First-principles data

According to r2SCAN+rVV10, a C atom (in C3H9Si; bonded to 3 H and Si; C-Si 1.86 Å; one of 2 alike) of reacted SiMe3Cl (split into C3H9Si (on N) and Cl (on Si)) on clean β-Si3N4(10-10) surface (coverage 0.76 per nm²) (remark: other products may be lower) has a C-H bond length (min) of 1.09 Å, a largest bonded C–H distance of 1.10 Å and a height z (z = 0 at the top heavy atom of the adsorbate-free surface) of 2.6 Å.